With optB88-vdW//rev-vdW-DF2, we obtain for the reaction Pt(CH3)2(CO)2(g) + 1/3 H2(g) → Pt(s) + 1/3 C2H4(g) + 2 CO(g) + 4/3 CH4(g) (remark: this method missed its lab check, putting depositions too far uphill) a ΔE_el for the reaction of -0.03 eV, a Δ_rG at 200 °C, p_i = 1 bar for every gas of -1.49 eV, a Δ_rG at 300 °C, p_i = 1 bar for every gas of -1.78 eV and a Δ_rG at 400 °C, p_i = 1 bar for every gas of -2.06 eV. With rev-vdW-DF2, we obtain for an ordered monolayer of the carboxylic acid C13H26O2 (R-COOH → RCOO* + ½ H2, R = dodecyl) on bare CoSi2(111), ending in a Si-Co-Si trilayer (remark: not checked against measurements; a small difference, which magnifies errors) a differential reaction energy per molecule from 3.28 to 4.10 molecules/nm² (negative = favorable) of -3.4 eV. Calculations on the vacancy–H complex (V(Al)–H(i)) in theta-Al2O3 (C2/m, no. 12) (charge -2, Cs symmetry, local vibrational mode: the only one, mainly a stretch of O-H) with r2SCAN yield an anharmonic fundamental frequency in the independent-mode approximation of 3508 cm-1, a first overtone ν_02 (anharmonic) of 6835 cm-1, an anharmonic v = 0 → 1 transition wavenumber on deuteration (H → D) of 2588 cm-1, a frequency ratio r = ω_H/ω_D including anharmonicity of 1.355 and an anharmonic frequency shift relative to the harmonic value of -4.7 %. Calculations on the reaction GaMe3 → GaMe2* + Me* (dissociative adsorption) on bare (0001) face of low quartz (SiO2) terminated by siloxane groups (slab area 1.44 nm² per cell) with HSE06-D3(BJ)//r2SCAN+rVV10 with a ωB97M-V cluster correction (remark: r2SCAN+rVV10 missed its lab check on barriers; may be largely strain) yield a reaction barrier with respect to the adsorbed initial state of 3.01 eV, a saddle-point energy relative to the reactant asymptote of 2.44 eV and an effective barrier (largest climb from any state to a later one along the reaction path) of 3.01 eV. With r2SCAN, we obtain for Re on the Si site (Re(Si)) in Mo3Si (Pm-3n, no. 223) (remark: not checked against measurements) a Re impurity formation energy, referenced to bulk Re and bulk Si of 2.03 eV. Calculations on AlH3(N(CH3)3) adsorbed on Al-terminated RuAl(100) precovered with 3.1 (Cp) per nm² (cell cross-section 1.61 nm^2) with rev-vdW-DF2 (remark: this method missed its lab check on clean surfaces; the clean surface's cell may differ in width) yield a ΔΔE_ads vs. clean surface (positive = weaker binding) of 0.90 eV. With RPBE, we obtain for a lone Fe adatom at a square-microfaceted A step on Pd(111) (remark: the same calculation in r2SCAN+rVV10 missed its lab check on metal adatoms; the adatom is metastable, as it's lower once it enters or rearranges the surface; the slab's magnetism may be an artefact) an energy change on adsorbing a free atom at the step's foot (negative if bound) of -4.297 eV. With r2SCAN+rVV10 with HSE06 band edges, we obtain for Pt on the Zn site (Pt(Zn)) in MgZnSe2 (P-4m2, no. 115) (ordered structure, atoms exchanged with the bulk elements) (remark: not checked against measurements) a defect formation enthalpy with the Fermi energy at midgap of 3.06 eV and an equilibrium charge state for a mid-gap Fermi level of 0.00 e. With LAK with a full core hole on r2SCAN geometries, we obtain for an O atom (neighbours Ga at 1.83 Å (which has 4 O), Zn at 1.97 Å (3 O), In at 2.13 Å (4 O); 2.75 Å from the defect) at an O vacancy (charge 0; the missing O was bonded to 2 In and 1 Zn; nearest metals In at 1.7 Å, In at 1.9 Å, Zn at 2.0 Å, Zn at 2.9 Å and Ga at 3.6 Å) in amorphous indium gallium zinc oxide with an atomic ratio of In:Ga:Zn = 2:1:2 (1 eV broadening, energies calibrated against the measured ZnO peak) (remark: not checked against measurements; a learned potential made the glass) an O K-edge absorption intensity at the top of peak 1 of 3 (as a cross section) of 0.95 Mb, an O K-edge XAS peak cross-section (peak 2 of 3) of 1.15 Mb and an O K-edge XAS peak height (absolute cross section, 3rd of 3 peaks) of 0.36 Mb. With HSE06 on r2SCAN geometries, we obtain for an O atom (bonded to 2 Ga and 1 Zn; 3.06 Å from the defect) at interstitial H (charge -1; as H on metal; nearest metals Ga at 1.6 Å, Zn at 2.3 Å, Zn at 2.4 Å, Ga at 2.7 Å and Zn at 3.1 Å) in amorphous indium gallium zinc oxide with an atomic ratio of In:Ga:Zn = 1:3:2 (remark: such values missed their lab check; a learned potential made the glass; usually not the lowest form at this charge; the sign means little, as η is near 1) a ¹⁷O quadrupole coupling constant (C_Q) of 4.59 MHz. Calculations on the reactant complex of the gas-phase ligand exchange Al(C2H5)(CH3)2 + Zn(C2H5)2 → Al(C2H5)2(CH3) + Zn(C2H5)(CH3) (singlet) with PW6B95-D3(BJ)//ωB97X-D3(BJ) (remark: not checked against measurements) yield an enthalpy change from the free reactants at 298 K of -47.9 kJ/mol. Calculations on Au on Si's site next to interstitial O in diamond cubic Si (Fd-3m) (net spin 1 μB at charge 0 and 0 μB at charge -1) with r2SCAN + one-dimensional multiphonon theory with HSE06 coupling (remark: other routes probably dominate; such values missed their lab check badly, and real capture can be far faster) yield an electron trapping cross-section at 300 K, direct multiphonon mechanism, trap charge 0 before capture of 7e-17 cm².